First-principles data

| Compound | Space group | System | Theory | Remark | Result |
|---|---|---|---|---|---|
| monoclinic IGZO (InGaZnO4) | P2/m, no. 10 | Ag replacing Ga, cation-ordered structure, total magnetic moment 1 μB for q = -1 and 0 μB for q = -2 | DD-r2SCAN + one-dimensional multiphonon theory with HSE06 coupling | depends on where the coupling is taken; such values missed their lab check badly, and real capture can be far faster | direct multiphonon electron capture cross-section at 300 K, charge state -1 7.6e-17 cm² |
| silicon-I | - | interstitial Ge atom, overall spin moment 0 μB when the defect charge is +2, 1 μB when it is +1 | DD-r2SCAN + one-dimensional multiphonon theory with HSE06 coupling | one charge is never the lowest (negative U); other routes probably dominate; such values missed their lab check badly, and real capture can be far faster | σp (direct multiphonon, 300 K, q = +1) 1.7e-19 cm² |
| diamond-cubic germanium | Fd-3m, no. 227 | interstitial Mn atom, overall spin moment 5 μB when the defect charge is +2, 4 μB when it is +1 | DD-r2SCAN + one-dimensional multiphonon theory with HSE06 coupling | the carrier changes its orbital on the way; other routes probably dominate; such values missed their lab check badly, and real capture can be far faster | σp (direct multiphonon, 300 K, q = +1) 1.6e-18 cm² |
| bixbyite indium(III) oxide | - | Ni replacing In, 6-fold O-coordinated In site, mean distance 2.18 Å, total magnetic moment 1 μB for q = 0 and 2 μB for q = -1 | DD-r2SCAN + one-dimensional multiphonon theory with HSE06 coupling | the host also self-traps holes; from an extrapolated curve; near or past the s-wave limit, so it only shows fast capture; such values missed their lab check badly, and real capture can be far faster | σp (direct multiphonon, 300 K, q = -1) 1.2e-15 cm² |
| beta-silicon nitride | - | N monovacancy paired with Ge replacing Si, on N bonded to 3 Si at 1.73 Å on average, magnetization 1 μB per cell at charge 0 and 0 μB per cell at charge -1, not the lowest-energy form at charge -1 | HSE06 + one-dimensional multiphonon theory | from an extrapolated curve; other routes probably dominate; such values missed their lab check badly, and real capture can be far faster | σp (direct multiphonon, 300 K, q = -1) 7.9e-21 cm²; σp (direct multiphonon, 150 K, q = -1) 3.2e-21 cm²; σp (direct multiphonon, 450 K, q = -1) 3.1e-20 cm²; Cp (300 K, direct multiphonon capture, defect charge q = -1 before capture) 9.1e-14 cm³/s; thermal activation energy of σp near 300 K, hole capture by the defect in charge state -1 0.07 eV |
| 4H-silicon carbide | - | Ag replacing Si, Si(h) site, total magnetization 1 μ_B (q = -2) and 0 μ_B (q = -3), metastable structure at q = -3 | r2SCAN + one-dimensional multiphonon theory with HSE06 coupling | such values missed their lab check badly, and real capture can be far faster | direct multiphonon electron capture cross-section at 300 K, charge state -2 1.5e-19 cm² |
| hexagonal gallium(III) nitride | - | N monovacancy paired with Sn replacing Ga, overall spin moment 0 μB when the defect charge is +2, 1 μB when it is +1 | DD-r2SCAN + one-dimensional multiphonon theory with HSE06 coupling | from an extrapolated curve; such values missed their lab check badly, and real capture can be far faster | direct multiphonon electron capture cross-section at 300 K, charge state +2 1.1e-14 cm² |
| low quartz (silicon dioxide) | - | interstitial C atom, overall spin moment 1 μB when the defect charge is +1, 0 μB when it is 0 | r2SCAN + one-dimensional multiphonon theory with HSE06 coupling | one charge is never the lowest (negative U); the same atoms are lower as another defect; such values missed their lab check badly, and real capture can be far faster | σp (direct multiphonon, 300 K, q = 0) 1.8e-17 cm² |
| monoclinic HfO2 | P21/c | F on O's site next to a vacancy of O, on the O site with 3 Hf neighbours at a mean 2.08 Å and the O site with 3 Hf neighbours at a mean 2.08 Å, net spin 1 μB at charge +2 and 0 μB at charge +1, in a metastable form at charge +1 | HISS + one-dimensional multiphonon theory with HSE06 coupling | the pair isn't bound at some charges; other routes probably dominate; such values missed their lab check badly, and real capture can be far faster | direct multiphonon electron capture cross-section at 300 K, charge state +2 1.3e-17 cm² |
| monoclinic ZrO2 | P21/c | Te on O's site, on the O site with 3 Zr neighbours at a mean 2.09 Å, net spin 1 μB at charge +3 and 0 μB at charge +2, in a metastable form at charge +3 | r2SCAN + one-dimensional multiphonon theory with HSE06 coupling | it has rearranged away from the named sites; one charge is never the lowest (negative U); other routes probably dominate; such values missed their lab check badly, and real capture can be far faster | direct multiphonon electron capture cross-section at 300 K, charge state +3 1.9e-23 cm² |
| β-gallium(III) oxide | - | N replacing O, on O bonded to 4 Ga at 2.01 Å on average, magnetization 1 μB per cell at charge 0 and 0 μB per cell at charge -1, not the lowest-energy form at charge 0 | HSE06 + one-dimensional multiphonon theory | the host also self-traps holes; from an extrapolated curve; near or past the s-wave limit, so it only shows fast capture; such values missed their lab check badly, and real capture can be far faster | σp (direct multiphonon, 300 K, q = -1) 7.4e-14 cm²; σp (direct multiphonon, 150 K, q = -1) 1.1e-13 cm²; σp (direct multiphonon, 450 K, q = -1) 6.7e-14 cm²; Cp (300 K, direct multiphonon capture, defect charge q = -1 before capture) 4.5e-07 cm³/s; thermal activation energy of σp near 300 K, hole capture by the defect in charge state -1 -0.01 eV |
| wurtzite AlN | P63mc | Zr on Al's site, net spin 0 μB at charge +1 and 1 μB at charge 0 | HSE06 + one-dimensional multiphonon theory | the carrier changes its orbital on the way; from an extrapolated curve; other routes probably dominate; such values missed their lab check badly, and real capture can be far faster | direct multiphonon electron capture cross-section at 300 K, charge state +1 5.8e-16 cm²; direct multiphonon electron capture cross-section at 150 K, charge state +1 1.1e-15 cm²; direct multiphonon electron capture cross-section at 450 K, charge state +1 4e-16 cm²; Cn (300 K, direct multiphonon capture, defect charge q = +1 before capture) 1.2e-08 cm³/s; thermal activation energy of σn near 300 K, electron capture at q = +1 -0.02 eV |